DFT results

r²SCAN+rVV10 gives HfI4 adsorbed on 4H-SiC(0001), with one OH on each top Si atom (coverage 1.02 per nm², intact) (remark: not checked against measurements; an idealized termination) an E_slab+ads − E_slab − E_ads,free of -0.77 eV.
r2SCAN predicts that an In atom (bonded to 6 O; 3.59 Å from the defect) at an O vacancy holding one H (charge +1; as H on metal; the missing O was bonded to 2 In and 1 Zn; nearest metals In at 2.1 Å, In at 2.1 Å, Zn at 2.7 Å, Zn at 3.6 Å and Zn at 3.6 Å) in amorphous InGaZnO4 of low density (5.53 g/cm³) (remark: such values missed their lab check, which had only other elements; a learned potential made the glass) has a ¹¹⁵In C_Q of -162 MHz and a quadrupolar asymmetry of 0.46.
PBEsol predicts that a free-standing 1.26 nm diameter [111] nanowire of CoAl [Pm-3m] (54 atoms per repeat, as Al27Co27) (remark: not checked against measurements) has an excess energy with respect to bulk at 0 K of 0.612 eV/atom and a surface excess energy based on nominal area at 0 K of 2.74 J m⁻².
HSE06 at r²SCAN's lattice gives a vacancy of Si next to interstitial H in beta-Si3N4 [P63/m] (charge -3, Cs symmetry) a H–N bond length at the defect of 1.027 Å and a H···A distance (A = nearest acceptor faced by the defect H, here N) of 2.201 Å.